Q: What does r2SCAN+U give for monoclinic SrCr3O(PO4)3 [P2_1/m]?
A: The total magnetic moment per atom is 0.15 μB/atom.

Q: What does r²SCAN give for rhombohedral La2MgNbO6 [R-3]?
A: The K0 is 160 GPa.

Task: estimate the r²SCAN result for rhombohedral Cs2LiHg3F12 [R-3].
Answer: in-plane (ab) electron effective mass 24 m_0

Task: estimate the r²SCAN result for orthorhombic SrAg3Al2 [Cmcm].
Answer: Sr 4d PDOS at EF (states/eV/Sr atom) 0.57, Ag 4d PDOS at EF (states/eV/Ag atom) 0.048 and Al 3p PDOS at EF (states/eV/Al atom) 0.38